Simulation summary

crystal, system, method, remark, result
hydroxylated α-Al₂O₃(0001) slab carrying 15.3 bridging OH groups per square nanometer of surface, "N atom (in a molecule with no bond to the surface; bonded to 2 C and Hf; accepting an H bond from O; one of 4 alike) of intact adsorbed Hf(NEtMe)4, coverage 0.73 per nm²", r²SCAN ΔSCF on r²SCAN+rVV10 geometries, not checked against measurements, "binding-energy offset of the N 1s photoemission line from that of N bonded to one Hf and 2 C in Hf(NMeEt)4 gas -0.52 eV; initial-state contribution to the N 1s core-level shift relative to N bonded to 2 C and Hf in gas-phase Hf(NEtMe)4 0.22 eV; relaxation contribution to the N 1s chemical shift, referenced to N bonded to 2 C and one Hf in the free Hf(NEtMe)4 molecule -0.74 eV"
pristine monoclinic ZrO₂(1̄11), "N atom (bonded to 2 C and Si) of intact adsorbed SiH2(NEt2)2, coverage 0.75 per nm²", HSE06 ΔSCF on r²SCAN+rVV10 geometries, not checked against measurements, N 1s XPS binding-energy shift relative to N bonded to 2 C and Si in gaseous bis(diethylamino)silane (BDEAS) -0.46 eV
adsorbate-free β-Si₃N₄(0001), "N atom (bonded to 2 C and Ta) of intact adsorbed Ta(NtBu)(NEt2)3, coverage 0.67 per nm²", PBEsol ΔSCF on r²SCAN+rVV10 geometries, "not checked against measurements; the surface is metastable, as it has a lower form", N 1s binding energy shift with respect to N bonded to 2 C and Ta in gas-phase TBTDET 1.37 eV
bare monoclinic HfO2(-111), "N atom (in C2H6N; bonded to 2 C, and to Hf of the surface) of the adsorbed product of the step Ta(NMe2)5 → Ta(NMe2)4* + NMe2*, coverage 0.76 per nm²", HSE06 ΔSCF on r²SCAN+rVV10 geometries, not checked against measurements; the product may have lower forms, "core-level N 1s binding-energy shift relative to N bonded to 2 C and Ta in gaseous Ta(NMe2)5, a mean over 5 such atoms -0.76 eV"
bare GaN(101̄0) surface, "N atom (bonded to 2 C and Ti, and to Ga of the surface; one of 2 alike) of intact adsorbed Ti(NMe2)4, coverage 1.01 per nm²", HSE06 ΔSCF on r²SCAN+rVV10 geometries, "not checked against measurements; partly dissociated, with a bond stretched by over 18%", ΔBE(N 1s) vs. N bonded to 2 C and Ti in Ti(NMe2)4(g) 0.69 eV
bare AlN(101̄0) surface, "N atom (in C9H24HfN3; bonded to 2 C and Hf, and to Al of the surface; one of 2 alike) of reacted Hf(NEtMe)4 (split into C9H24HfN3 (on Al and N) and C3H8N (on Al)), coverage 0.59 per nm²", HSE06 ΔSCF on r²SCAN+rVV10 geometries, not checked against measurements; other products may be lower, binding-energy offset of the N 1s photoemission line from that of N bonded to one Hf and 2 C in Hf(NMeEt)4 gas 0.76 eV